Relaxed structures from a DFT study of these cases:
- a regular Si-Si bond with added 2 Cl near the interface of SiO2 on Si(001) (model 2)
- a regular Si-Si bond near the interface of SiO2 on Si(001) (model 2)

They can include metastable forms and reference structures, such as a clean host or a free molecule. Learned potentials proposed many of the starting structures, and made any amorphous part.

A periodic cell (Cl2H6O84Si167), relaxed in r2SCAN:
259
Lattice="12.1738 0 0 0 12.1738 0 0.0833 -0.0539 29.9199" pbc="T T T"
H 12.112 8.191 0.068
Si 9.068 6.956 0.225
Si 7.019 10.746 0.538
Si 4.1 5.243 0.677
O 7.845 7.937 0.67
Si 0.943 0.401 0.788
O 8.598 5.58 0.937
H 3.526 1.233 1.111
Si 10.057 3.009 1.083
O 3.84 6.792 1.067
Si 11.16 7.76 1.106
O 2.045 11.417 1.142
Si 4.912 1.758 1.218
Si 0.018 4.1 1.229
Si 10.91 11.641 1.24
Si 7.306 8.847 1.944
O 2.976 9.098 1.894
Si 6.141 0.053 2.212
Si 8.728 4.588 2.233
Si 1.132 2.328 2.285
Si 4.733 3.754 2.376
Si 3.528 7.648 2.423
Si 9.919 1.146 2.469
Si 12.047 6.069 2.474
Si 10.987 9.664 2.468
Si 2.507 10.565 2.459
Si 6.733 4.277 3.539
Si 5.578 8.004 3.51
Si 7.925 0.667 3.628
Si 9.022 9.197 3.621
Si 4.347 11.499 3.617
Si 2.949 3.003 3.68
Si 1.786 6.677 3.716
Si 10.263 5.458 3.825
Si 0.628 10.227 3.832
Si 11.644 1.808 3.864
Si 6.123 6.134 4.901
Si 3.671 1.165 4.979
Si 7.303 2.481 4.99
Si 9.627 7.355 5.043
Si 4.928 9.718 5.021
Si 8.478 11.003 5.014
Si 2.384 4.836 5.056
Si 0.039 12.109 5.131
Si 10.966 3.651 5.152
Si 1.209 8.434 5.173
Si 4.284 5.487 6.311
Si 1.886 0.565 6.42
Si 5.482 1.836 6.353
Si 9.107 3.038 6.426
Si 7.849 6.718 6.411
Si 11.484 7.896 6.434
Si 3.09 9.099 6.407
Si 6.695 10.37 6.407
Si 10.317 11.552 6.399
Si 0.605 4.269 6.487
Si 6.09 0.02 7.746
Si 4.877 3.669 7.716
Si 9.725 1.199 7.77
Si 1.235 2.396 7.773
Si 8.498 4.881 7.761
Si 12.128 6.094 7.812
Si 3.67 7.28 7.75
Si 7.275 8.549 7.778
Si 10.91 9.743 7.775
Si 2.47 10.922 7.78
Si 7.913 0.589 9.13
Si 11.568 1.781 9.129
Si 3.053 3.05 9.104
Si 6.69 4.253 9.123
Si 1.813 6.729 9.116
Si 5.46 7.928 9.134
Si 9.098 9.147 9.147
Si 0.585 10.357 9.101
Si 4.286 11.574 9.121
Si 10.31 5.474 9.159
Si 2.414 4.883 10.446
Si 3.653 1.215 10.472
Si 7.282 2.399 10.478
Si 10.932 3.609 10.466
Si 6.105 6.105 10.465
Si 9.716 7.333 10.496
Si 1.18 8.562 10.478
Si 4.879 9.767 10.502
Si 8.53 10.971 10.539
Si 12.17 12.138 10.533
Si 9.118 2.963 11.827
Si 0.575 4.276 11.799
Si 4.266 5.484 11.771
Si 2.992 9.238 11.805
Si 1.843 0.613 11.858
Si 5.462 1.783 11.853
Si 7.909 6.734 11.859
Si 11.523 7.969 11.866
Si 6.706 10.362 11.889
Si 10.361 11.528 11.952
Si 3.605 7.359 13.011
Si 4.859 3.648 13.139
Si 8.489 4.824 13.094
Si 12.058 6.092 13.14
Si 1.227 2.472 13.151
Si 9.744 1.199 13.288
Si 7.364 8.573 13.268
Si 2.441 11.005 13.307
Si 6.04 12.146 13.283
Si 10.968 9.711 13.397
Si 1.792 6.716 14.312
Si 5.384 7.986 14.376
Si 3.054 3.061 14.503
Si 6.701 4.215 14.468
Si 10.236 5.42 14.514
Si 7.879 0.539 14.623
Si 11.626 1.92 14.562
Si 0.643 10.435 14.74
Si 9.149 9.114 14.847
Si 4.255 11.542 14.756
Si 6.051 6.146 15.604
Si 2.471 4.993 15.698
Si 1.454 8.466 15.803
Si 7.411 2.466 15.876
Si 9.071 6.919 15.938
Si 3.659 1.334 15.981
Si 11.005 3.742 15.967
Si 12.181 0.196 16.051
Si 4.923 9.598 16.064
O 7.45 6.849 16.151
Si 8.511 11.002 16.18
Si 4.165 5.979 16.995
Si 5.572 2.028 17.213
Si 9.363 2.581 17.241
Si 0.636 4.789 17.162
Si 10.119 0.278 17.252
Si 3.418 8.21 17.266
Si 1.774 1.066 17.373
Si 0.132 7.877 17.545
Si 6.755 9.998 17.51
Cl 9.422 5.807 17.711
O 0.413 6.299 17.901
O 10.752 8.208 17.895
O 5.331 3.362 18.112
O 6.028 0.895 18.276
H 2.181 0.032 18.352
Si 1.437 3.145 18.598
Cl 0.879 9.588 18.598
Si 4.287 4.427 18.736
O 9.117 3.122 18.786
O 3.361 8.332 18.915
Si 6.036 11.632 18.997
O 2.913 3.639 19.102
O 9.996 10.252 19.327
Si 7.139 8.467 19.364
Si 10.165 8.672 19.351
Si 10.52 11.768 19.438
O 6.253 7.096 19.461
O 8.701 8.049 19.567
O 4.554 11.379 19.615
O 12.082 11.989 19.841
O 0.509 2.973 19.917
O 4.884 4.969 20.134
O 7.12 11.691 20.205
Si 8.926 3.118 20.393
Si 3.078 8.271 20.515
O 11.183 8.31 20.522
H 6.716 9.258 20.542
O 9.669 0.151 20.703
Si 5.451 6.374 20.689
O 2.382 0.058 20.848
O 7.87 1.964 20.795
O 1.604 7.725 20.912
O 8.301 4.473 21.03
Si 3.685 11.263 20.968
Si 8.12 0.401 21.108
O 10.358 2.865 21.097
Si 0.798 -0.002 21.189
O 4.216 7.31 21.161
O 3.215 9.737 21.163
Si 11.944 2.751 21.334
Si 0.112 7.756 21.548
O 11.793 6.241 21.769
O 0.267 1.33 21.92
O 6.416 6.025 21.941
O 0.6 10.926 22.164
O 4.615 11.671 22.221
Si 7.388 4.791 22.344
H 7.915 0.086 22.523
O 0.179 3.803 22.467
O 6.557 3.465 22.785
Si 12.055 5.275 23.019
O 12.204 8.584 22.95
Si 12.203 10.134 23.43
O 8.282 5.207 23.633
O 10.711 10.692 23.742
Si 4.624 -0.019 23.759
O 4.994 1.549 23.751
O 1.182 5.837 23.771
Si 6.128 2.632 24.105
O 10.843 5.348 24.068
O 3.151 11.872 24.372
O 5.722 11.378 24.641
O 9.616 3.167 24.742
Si 9.469 4.783 24.653
O 0.995 10.369 24.721
O 7.38 1.849 24.791
O 8.225 10.624 24.766
O 3.269 5.191 25.037
O 5.643 6.323 24.968
O 6.348 8.859 24.959
Si 9.753 11.071 24.993
O 5.5 3.695 25.142
O 9.704 0.516 25.195
Si 1.691 5.406 25.226
Si 8.878 1.899 25.42
Si 6.75 10.373 25.352
Si 2.366 10.914 25.408
Si 4.776 5.074 25.522
O 1.003 3.979 25.625
Si 6.066 7.583 25.89
O 3.304 9.67 25.85
O 9.229 5.432 26.119
O 1.33 6.613 26.245
O 10.343 10.161 26.193
O 2.896 2.4 26.638
O 7.392 7.23 26.743
O 0.431 1.559 26.821
Si 1.369 2.906 26.792
O 2.068 11.703 26.783
O 4.864 7.903 26.925
O 8.786 2.204 27.004
O 6.703 10.528 26.983
O 4.755 5.169 27.138
H 3.625 2.695 27.194
Si 8.295 6.014 27.303
Si 3.737 8.997 27.267
O 12.033 8.503 27.507
Si 0.889 0.214 27.64
Si 1.113 7.439 27.621
Si 11.125 9.865 27.565
O 7.325 4.805 27.802
O 11.976 11.213 27.864
O 2.442 8.316 27.953
O 5.432 2.925 28.097
O 1.107 3.706 28.157
Si 5.786 4.513 28.18
O 5.527 0.299 28.252
O 4.421 10.075 28.279
Si 5.844 10.87 28.344
O 9.273 0.142 28.491
Si 8.882 1.714 28.525
O 9.169 6.597 28.54
O 9.983 9.773 28.738
O 0.935 6.295 28.772
Si 5.872 1.674 29.042
O 1.309 0.705 29.133
O 7.466 1.832 29.291
Si 1.309 4.791 29.315
O 9.887 2.64 29.39
O 5.496 5.133 29.636
Si 9.385 11.08 29.573
O 2.887 4.703 29.749

A periodic cell (Cl2H6O84Si167, charge +1, net moment 1 μB), relaxed in r2SCAN:
259
Lattice="12.1738 0 0 0 12.1738 0 0.0833 -0.0539 29.9199" pbc="T T T"
H 12.125 8.176 0.059
Si 9.073 6.944 0.203
Si 7.021 10.743 0.518
Si 4.116 5.236 0.658
O 7.853 7.921 0.667
Si 0.937 0.396 0.798
O 8.611 5.563 0.914
H 3.528 1.225 1.095
Si 10.072 2.999 1.08
O 3.851 6.782 1.057
Si 11.163 7.747 1.089
O 2.038 11.407 1.141
Si 4.914 1.753 1.2
Si 0.036 4.092 1.208
Si 10.905 11.634 1.239
Si 7.307 8.839 1.924
O 2.973 9.081 1.891
Si 6.142 0.042 2.196
Si 8.734 4.579 2.217
Si 1.133 2.32 2.284
Si 4.734 3.744 2.363
Si 3.533 7.632 2.41
Si 2.505 10.55 2.449
Si 9.915 1.135 2.469
Si 12.051 6.055 2.458
Si 10.979 9.647 2.455
Si 6.737 4.256 3.524
Si 5.584 7.981 3.504
Si 7.923 0.647 3.625
Si 9.018 9.178 3.618
Si 4.352 11.482 3.605
Si 2.954 2.984 3.668
Si 1.786 6.654 3.705
Si 10.268 5.444 3.814
Si 0.62 10.21 3.822
Si 11.641 1.801 3.859
Si 6.124 6.105 4.891
Si 3.671 1.142 4.968
Si 7.301 2.46 4.983
Si 2.387 4.812 5.043
Si 9.627 7.333 5.035
Si 4.927 9.692 5.006
Si 8.476 10.979 5.014
Si 0.034 12.091 5.118
Si 10.966 3.639 5.15
Si 1.208 8.41 5.156
Si 5.479 1.809 6.342
Si 4.279 5.454 6.303
Si 1.882 0.55 6.405
Si 9.101 3.019 6.418
Si 7.845 6.688 6.405
Si 11.485 7.872 6.43
Si 3.084 9.077 6.393
Si 6.69 10.34 6.403
Si 10.325 11.525 6.396
Si 0.609 4.255 6.479
Si 6.074 -0.013 7.737
Si 4.87 3.631 7.713
Si 3.657 7.245 7.73
Si 9.732 1.176 7.752
Si 1.244 2.381 7.764
Si 8.492 4.856 7.761
Si 12.134 6.071 7.811
Si 7.265 8.51 7.77
Si 10.925 9.712 7.776
Si 2.458 10.897 7.761
Si 7.913 0.556 9.091
Si 11.577 1.764 9.108
Si 3.053 3.015 9.118
Si 6.67 4.23 9.117
Si 1.815 6.698 9.121
Si 5.429 7.902 9.115
Si 9.1 9.104 9.126
Si 0.608 10.318 9.114
Si 4.257 11.561 9.112
Si 10.308 5.443 9.152
Si 7.285 2.357 10.437
Si 3.639 1.177 10.505
Si 10.943 3.58 10.46
Si 2.427 4.851 10.455
Si 6.058 6.081 10.456
Si 9.723 7.295 10.489
Si 1.203 8.514 10.507
Si 4.822 9.733 10.472
Si 8.52 10.927 10.489
Si 12.193 12.125 10.506
Si 5.486 1.762 11.836
Si 9.104 2.928 11.791
Si 0.593 4.224 11.797
Si 4.239 5.47 11.824
Si 7.867 6.727 11.804
Si 6.652 10.359 11.794
Si 1.831 0.55 11.915
Si 11.539 7.908 11.87
Si 3.008 9.177 11.874
Si 10.371 11.496 11.862
Si 8.444 4.806 13.011
Si 4.908 3.619 13.138
Si 9.725 1.121 13.211
Si 1.234 2.436 13.186
Si 12.113 6.025 13.153
Si 3.631 7.321 13.158
Si 7.281 8.588 13.163
Si 6.022 12.097 13.237
Si 10.976 9.708 13.313
Si 2.395 10.911 13.389
Si 10.185 5.411 14.382
Si 1.773 6.683 14.45
Si 11.575 1.813 14.518
Si 3.124 2.989 14.504
Si 6.722 4.261 14.491
Si 5.472 7.947 14.496
Si 7.87 0.477 14.56
Si 9.062 9.213 14.598
Si 4.267 11.487 14.744
Si 0.567 10.272 14.833
Si 2.844 5.001 15.647
Si 9.318 7.155 15.677
Si 7.421 2.416 15.757
Si 10.804 3.647 15.796
Si 6.353 6.195 15.796
Si 3.707 1.252 15.997
Si 12.136 0.111 16.056
Si 1.117 8.228 16.1
Si 4.84 9.564 16.107
Si 8.465 10.961 16.149
O 7.853 6.699 16.355
O 12.051 4.412 16.543
Si 4.368 6.02 17.113
Si 11.123 7.522 17.121
Si 5.655 2 17.175
Si 9.277 2.543 17.221
Si 10.083 0.219 17.29
Si 1.321 4.437 17.253
Si 3.249 8.193 17.335
Si 1.871 0.68 17.382
Si 6.713 9.981 17.544
O 5.568 3.392 18.024
O 10.889 8.826 18.077
H 2.258 11.597 18.077
O 6.158 0.889 18.233
Cl 10.61 5.975 18.459
Si 1.776 2.684 18.644
O 8.956 3.267 18.67
Si 4.436 4.298 18.757
Cl 1.484 5.875 18.794
O 3.127 8.596 18.922
Si 6.089 11.67 19.038
O 3.255 3.219 19.127
Si 7.176 8.445 19.368
O 6.255 7.093 19.458
O 8.74 8.002 19.52
Si 10.121 8.844 19.512
Si 10.444 11.766 19.522
O 4.583 11.51 19.626
O 9.663 10.364 19.676
O 0.682 2.815 19.835
O 12.043 11.726 19.868
O 4.954 4.909 20.158
Si 8.907 3.254 20.296
O 7.152 11.784 20.26
Si 3.048 8.382 20.533
H 6.79 9.246 20.556
O 9.707 0.409 20.707
Si 5.432 6.368 20.673
O 11.165 8.54 20.673
O 2.331 0.061 20.774
O 7.863 2.105 20.75
O 10.42 3.028 20.826
O 8.306 4.579 21.019
O 4.142 7.286 21.022
O 1.565 7.959 20.994
Si 3.696 11.357 20.968
Si 8.139 0.56 21.118
Si 11.967 2.757 21.189
O 3.362 9.802 21.218
Si 0.76 12.122 21.182
Si 0.088 7.883 21.641
O 0.142 1.303 21.812
O 11.807 6.346 21.762
O 6.377 6.072 21.956
O 4.574 11.848 22.22
O 0.207 3.842 22.292
Si 7.385 4.851 22.343
O 0.692 10.96 22.272
H 7.954 0.278 22.542
O 6.581 3.508 22.794
Si 12.076 5.284 22.933
O 12.2 8.629 23.088
Si 12.223 10.191 23.522
O 8.288 5.269 23.625
O 1.205 5.794 23.72
Si 4.608 0.069 23.781
O 4.973 1.636 23.812
O 10.729 10.776 23.763
O 10.865 5.307 23.987
Si 6.141 2.693 24.125
O 3.149 11.926 24.41
Si 9.486 4.809 24.62
O 5.724 11.429 24.607
O 9.599 3.193 24.727
O 7.374 1.878 24.808
O 0.989 10.432 24.827
O 8.225 10.672 24.758
O 6.346 8.905 24.934
O 3.267 5.191 25.043
O 5.614 6.383 24.955
Si 9.75 11.114 25.008
O 9.702 0.554 25.23
O 5.55 3.771 25.164
Si 1.683 5.393 25.194
Si 6.742 10.42 25.327
Si 8.873 1.934 25.43
Si 4.776 5.124 25.528
Si 2.394 10.958 25.457
O 1 3.966 25.599
Si 6.082 7.629 25.87
O 3.341 9.704 25.852
O 9.275 5.466 26.09
O 1.302 6.607 26.203
O 10.334 10.179 26.193
O 2.913 2.406 26.609
O 7.427 7.259 26.688
O 0.453 1.55 26.811
Si 1.383 2.901 26.767
O 4.91 7.945 26.94
O 2.13 11.721 26.855
O 8.79 2.244 27.015
O 6.683 10.561 26.961
O 4.758 5.212 27.146
H 3.642 2.714 27.157
Si 8.318 6.041 27.26
Si 3.754 9.012 27.266
O 12.039 8.503 27.492
Si 1.117 7.435 27.582
Si 11.136 9.868 27.551
Si 0.905 0.22 27.654
O 7.338 4.841 27.763
O 2.453 8.303 27.911
O 11.996 11.211 27.856
O 5.458 2.948 28.079
O 1.127 3.702 28.135
O 5.523 0.319 28.247
Si 5.805 4.539 28.16
O 4.415 10.09 28.297
Si 5.835 10.89 28.328
O 9.276 0.147 28.481
Si 8.888 1.721 28.522
O 9.177 6.612 28.518
O 0.952 6.293 28.743
O 9.999 9.776 28.733
Si 5.881 1.696 29.027
O 1.287 0.726 29.153
O 7.474 1.834 29.296
Si 1.327 4.791 29.286
O 9.902 2.631 29.393
O 5.523 5.13 29.633
Si 9.39 11.081 29.556
O 2.901 4.699 29.733

A periodic cell (Cl2H6O84Si167), relaxed in r2SCAN:
259
Lattice="12.1738 0 0 0 12.1738 0 0.0833 -0.0539 29.9199" pbc="T T T"
H 12.117 8.181 0.052
Si 9.072 6.957 0.207
Si 7.025 10.749 0.525
Si 4.112 5.24 0.66
O 7.849 7.935 0.655
Si 0.935 0.404 0.799
O 8.606 5.577 0.916
O 3.841 6.787 1.047
H 3.527 1.23 1.091
Si 10.067 3.01 1.081
Si 11.163 7.757 1.091
O 2.04 11.415 1.132
Si 4.911 1.759 1.205
Si 0.031 4.101 1.212
Si 10.906 11.642 1.238
Si 7.307 8.842 1.93
O 2.976 9.09 1.875
Si 6.141 0.05 2.2
Si 8.731 4.588 2.218
Si 1.13 2.328 2.285
Si 4.731 3.751 2.366
Si 3.529 7.64 2.405
Si 2.506 10.556 2.444
Si 9.915 1.146 2.465
Si 12.049 6.066 2.461
Si 10.984 9.658 2.455
Si 6.735 4.264 3.524
Si 5.579 7.987 3.494
Si 7.923 0.655 3.623
Si 9.022 9.184 3.611
Si 4.348 11.486 3.603
Si 2.95 2.993 3.671
Si 1.788 6.668 3.699
Si 10.265 5.453 3.813
Si 0.628 10.217 3.816
Si 11.64 1.806 3.86
Si 6.12 6.114 4.889
Si 3.668 1.149 4.965
Si 7.3 2.468 4.981
Si 2.381 4.825 5.041
Si 9.627 7.344 5.037
Si 4.928 9.699 5.003
Si 8.478 10.986 5.009
Si 10.961 3.646 5.147
Si 0.039 12.1 5.113
Si 1.207 8.422 5.156
Si 5.477 1.813 6.34
Si 4.279 5.46 6.3
Si 1.881 0.552 6.405
Si 9.102 3.023 6.418
Si 7.846 6.692 6.398
Si 11.49 7.877 6.426
Si 3.087 9.081 6.388
Si 6.691 10.343 6.396
Si 10.328 11.529 6.388
Si 0.607 4.259 6.476
Si 6.077 -0.008 7.73
Si 9.733 1.179 7.748
Si 4.867 3.636 7.71
Si 3.657 7.254 7.727
Si 1.241 2.386 7.761
Si 8.488 4.86 7.76
Si 12.129 6.075 7.81
Si 7.267 8.516 7.766
Si 10.927 9.72 7.771
Si 2.462 10.905 7.757
Si 7.915 0.555 9.087
Si 11.579 1.763 9.108
Si 3.053 3.015 9.117
Si 6.671 4.229 9.116
Si 1.818 6.696 9.117
Si 5.435 7.901 9.111
Si 9.105 9.105 9.12
Si 0.609 10.318 9.109
Si 4.26 11.559 9.107
Si 10.31 5.441 9.15
Si 7.285 2.355 10.436
Si 3.64 1.177 10.503
Si 10.939 3.577 10.461
Si 2.425 4.853 10.454
Si 6.056 6.083 10.454
Si 9.721 7.298 10.485
Si 1.205 8.517 10.502
Si 4.827 9.739 10.465
Si 8.521 10.929 10.485
Si 12.195 12.125 10.506
Si 5.488 1.757 11.836
Si 9.106 2.922 11.791
Si 0.596 4.219 11.796
Si 4.244 5.465 11.825
Si 7.872 6.722 11.801
Si 6.656 10.352 11.792
Si 1.834 0.545 11.915
Si 11.542 7.901 11.866
Si 3.014 9.171 11.867
Si 10.372 11.492 11.862
Si 8.442 4.802 13.009
Si 4.909 3.613 13.142
Si 9.725 1.116 13.215
Si 1.234 2.433 13.187
Si 12.111 6.021 13.153
Si 3.632 7.322 13.153
Si 7.281 8.586 13.159
Si 6.024 12.092 13.237
Si 10.976 9.702 13.311
Si 2.399 10.904 13.386
Si 10.185 5.399 14.382
Si 1.777 6.677 14.446
Si 11.578 1.807 14.519
Si 3.127 2.981 14.505
Si 6.73 4.253 14.492
Si 5.478 7.934 14.495
Si 7.871 0.468 14.562
Si 9.062 9.197 14.595
Si 4.269 11.478 14.745
Si 0.569 10.261 14.828
Si 2.837 4.993 15.65
Si 9.317 7.143 15.677
Si 7.419 2.407 15.762
Si 10.803 3.638 15.799
Si 6.352 6.187 15.798
Si 3.708 1.244 16.001
Si 12.141 0.101 16.052
Si 1.118 8.218 16.099
Si 4.841 9.552 16.106
Si 8.469 10.95 16.145
O 7.855 6.689 16.364
O 12.04 4.41 16.558
Si 4.371 6.009 17.113
Si 11.121 7.516 17.118
Si 5.654 1.994 17.176
Si 9.281 2.528 17.22
Si 10.087 0.204 17.28
Si 1.317 4.43 17.254
Si 3.249 8.182 17.333
Si 1.871 0.671 17.382
Si 6.715 9.974 17.54
O 5.563 3.382 18.036
O 10.878 8.823 18.074
H 2.25 11.589 18.085
O 6.155 0.885 18.24
Cl 10.611 5.979 18.477
Si 1.772 2.676 18.641
O 8.963 3.245 18.678
Si 4.429 4.291 18.759
Cl 1.486 5.86 18.806
O 3.122 8.587 18.924
Si 6.092 11.662 19.035
O 3.248 3.212 19.136
Si 7.172 8.442 19.364
O 6.257 7.085 19.458
O 8.736 8.003 19.535
Si 10.12 8.838 19.511
Si 10.452 11.761 19.509
O 4.588 11.497 19.631
O 9.673 10.36 19.692
O 0.677 2.804 19.837
O 12.049 11.726 19.868
O 4.95 4.901 20.163
Si 8.909 3.245 20.301
O 7.155 11.779 20.261
Si 3.046 8.374 20.532
H 6.777 9.239 20.553
O 9.713 0.419 20.684
Si 5.431 6.361 20.67
O 11.171 8.531 20.668
O 2.336 0.058 20.783
O 7.864 2.102 20.771
O 10.419 3.032 20.847
O 8.302 4.575 21.015
O 4.144 7.283 21.025
O 1.568 7.946 21.008
Si 3.698 11.347 20.969
Si 8.148 0.552 21.112
Si 11.969 2.754 21.192
O 3.356 9.795 21.221
Si 0.762 12.121 21.182
Si 0.087 7.878 21.642
O 0.144 1.299 21.819
O 11.799 6.343 21.77
O 6.377 6.07 21.956
O 4.577 11.833 22.224
O 0.217 3.839 22.295
Si 7.386 4.851 22.339
O 0.69 10.957 22.272
H 7.98 0.254 22.536
O 6.581 3.511 22.798
Si 12.078 5.279 22.936
O 12.192 8.629 23.089
Si 12.22 10.191 23.522
O 8.294 5.271 23.618
O 1.205 5.797 23.721
Si 4.609 0.065 23.781
O 4.973 1.632 23.805
O 10.729 10.781 23.764
O 10.871 5.297 23.996
Si 6.138 2.691 24.123
O 3.148 11.928 24.41
Si 9.484 4.809 24.621
O 5.722 11.429 24.614
O 9.592 3.192 24.728
O 7.368 1.876 24.809
O 0.989 10.433 24.825
O 8.223 10.672 24.758
O 6.346 8.906 24.937
O 3.27 5.21 25.043
O 5.626 6.378 24.96
Si 9.748 11.115 25.01
O 9.697 0.555 25.232
O 5.538 3.766 25.161
Si 1.684 5.402 25.195
Si 6.742 10.421 25.333
Si 8.866 1.935 25.434
Si 4.778 5.125 25.53
Si 2.393 10.96 25.458
O 1.007 3.971 25.598
Si 6.084 7.63 25.874
O 3.341 9.707 25.851
O 9.269 5.47 26.088
O 1.298 6.616 26.201
O 10.332 10.177 26.192
O 2.918 2.422 26.614
O 7.428 7.266 26.696
O 0.459 1.555 26.805
Si 1.386 2.909 26.771
O 4.905 7.943 26.936
O 2.131 11.726 26.854
O 8.782 2.247 27.016
O 6.686 10.561 26.965
O 4.757 5.211 27.147
H 3.642 2.713 27.179
Si 8.318 6.045 27.266
Si 3.755 9.017 27.266
O 12.037 8.509 27.491
Si 1.115 7.44 27.586
Si 11.134 9.874 27.553
Si 0.905 0.226 27.654
O 7.335 4.844 27.762
O 11.995 11.218 27.846
O 2.451 8.31 27.909
O 5.458 2.949 28.079
O 1.118 3.709 28.135
O 5.527 0.321 28.246
Si 5.803 4.539 28.165
O 4.419 10.093 28.294
Si 5.842 10.892 28.338
O 9.275 0.154 28.478
Si 8.886 1.727 28.526
O 9.179 6.614 28.519
O 0.953 6.296 28.741
O 9.997 9.786 28.732
Si 5.879 1.697 29.033
O 1.286 0.734 29.15
O 7.472 1.84 29.298
Si 1.324 4.794 29.293
O 9.899 2.644 29.389
O 5.52 5.134 29.633
Si 9.39 11.091 29.562
O 2.903 4.698 29.724
